{"compound": "Mo2WGeSi5", "space_group": "Cm", "system": "uniaxially strained by -3.6% along [010], zero transverse strain", "method": "r2SCAN meta-GGA", "average distance from each atom to its closest neighbor [Å]": 2.553, "d_min(Ge–first shell) [Å]": 2.579, "maximum distance from Ge to its first-shell neighbors [Å]": 2.660}
{"compound": "high tridymite (SiO2)", "system": "+4.5% shear, axes [1-100] and [11-20]", "method": "DFT (PBEsol)", "average distance from each atom to its closest neighbor [Å]": 1.608, "d_min(O–first shell) [Å]": 1.605, "maximum distance from O to its first-shell neighbors [Å]": 1.616}
{"compound": "AsAlNSb", "space_group": "R3m", "system": "lattice fixed to that of InAlNSb", "method": "DFT (PBEsol)", "average distance from each atom to its closest neighbor [Å]": 2.179, "mean distance between the arsenic site and the 3 closest atoms [Å]": 2.244}
{"compound": "AuSn2", "space_group": "Fm-3m", "system": "on the lattice of PtSn2", "method": "DFT (PBEsol)", "average distance from each atom to its closest neighbor [Å]": 2.796, "mean distance between the gold site and the 8 closest atoms [Å]": 2.796}